First-principles data

crystal	case	method	remark	O 1s core-level binding energy shift relative to the O average in the defect-free film [eV]
low-density amorphous structure of InGaZnO4 at 5.53 grams per cubic centimetre	O atom (neighbours Ga at 1.81 Å (which has 4 O), Zn at 2.11 Å (4 O), In at 2.24 Å (4 O), In at 2.49 Å (5 O); 2.14 Å from the defect) at an O vacancy (charge +2; the missing O was bonded to 2 In and 1 Ga; nearest metals In at 2.2 Å, Ga at 2.3 Å, In at 2.4 Å, In at 3.3 Å and Ga at 3.6 Å)	LAK ΔSCF on r2SCAN geometries	not checked against measurements; a learned potential made the glass; without the cell's charged background, about 0.2 eV higher per unit of positive charge	0.99